crystal & space group & system & functional & remark & formation energy [eV/atom] & observed \\
\hline
WMoC2 & P-6m2 & - & DFT (PBEsol) & - & -0.24 & - \\
AuAg2 & P-3m1 & - & PET-OMat-S (machine-learned potential) & - & -0.04 & - \\
ordered Na$_{0.75}$Li$_{1.25}$O & P$\bar{4}$3m, #215 & - & DFT (PBEsol) & - & -1.52 & - \\
ordered InP$_{0.5}$As$_{0.25}$Sb$_{0.25}$ & Pmm2, #25 & - & DFT (LDA) & - & -0.16 & - \\
VNbS$_{4}$ & Cmmm, #65 & - & DFT (LDA) & doubtful: it includes the strain energy of another functional's geometry & -1.01 & - \\
c-sodium thiophosphate & - & - & PBE+D3 & doubtful: it includes the strain energy of another functional's geometry & -1.02 & - \\
Mo$_{3}$SeS$_{5}$ & Cm, #8 & - & DFT (LDA) & - & -1.04 & - \\
SnGe$_{2}$SSe$_{2}$ & P3m1, #156 & - & DFT (PBEsol) & - & -0.32 & - \\
ordered Hf$_{0.25}$Zr$_{0.25}$Ti$_{0.5}$O$_{2}$ & C222, #21 & - & DFT (PBE) & - & -3.22 & - \\
GeBiSbSe4 & R3m & sheet, 1 layer & DFT (LDA) & - & -0.20 & - \\
B6AsP2Sb3 & P31m & - & DFT (PBEsol) & - & 0.16 & - \\
Al$_{3}$Ni$_{2}$ & R$\bar{3}$m, #166 & - & PET-OMat-S (machine-learned potential) & - & -0.35 & Al3Ni2 (P-3m1): formation enthalpy -67.5 kcal/mol (298 K) \\
Pd2Au3Sb2Si3 & P2/m & - & PET-OMat-S (machine-learned potential) & - & -0.03 & - \\
InGaS2 & R3m & sheet, 1 layer & PBE+D3 & doubtful: it includes the strain energy of another functional's geometry & -0.58 & - \\
WMoS3O & Amm2 & - & revTPSS & doubtful: it includes the strain energy of another functional's geometry & -0.64 & - \\
NbCoSn half-Heusler & - & - & PET-OMat-S (machine-learned potential) & - & -0.31 & - \\
ordered InP$_{0.25}$Sb$_{0.75}$ & Pmm2, #25 & - & PET-OMat-S (machine-learned potential) & - & -0.12 & - \\
TiCoGe & P31m, #157 & - & SCAN & doubtful: it includes the strain energy of another functional's geometry & -0.63 & - \\
SrMg$_{2}$FeH$_{8}$ & P$\bar{3}$m1, #164 & - & AM05 & doubtful: it includes the strain energy of another functional's geometry & -0.38 & - \\
ordered BiSbS$_{0.5}$Se$_{2.5}$ & C2/m, #12 & - & PET-MAD-S 1.6+D3(BJ) (machine-learned potential) & - & -0.38 & - \\
thortveitite (Sc2Si2O7) & C2/m & - & revPBE & doubtful: it includes the strain energy of another functional's geometry & -2.98 & - \\
PbSnTe$_{2}$ & R$\bar{3}$m, #166 & - & DFT (LDA) & - & -0.32 & - \\
HfZrN2 & P4/mmm & - & PW91 & doubtful: it includes the strain energy of another functional's geometry & -1.79 & - \\
Zr$_{2}$N & P4$_{2}$/mnm, #136 & - & rev-vdW-DF2 & - & -1.40 & - \\